Compound, System, Method, Remark, F 1s core-electron binding energy shift (ΔCEBE) relative to F bound to B in an isolated BF3 molecule [eV]
fluorinated (001) surface of monoclinic HfO2 with a bridging F coverage of 7.6 nm⁻², "F atom (bonded to B, and to Hf of the surface; one of 2 alike) of intact adsorbed BF3, at a coverage of 0.95/nm²", HSE06 ΔSCF on r²SCAN+rVV10 geometries, "not checked against measurements; one of several forms of this termination; the surface is metastable, as it has a lower form", -2.75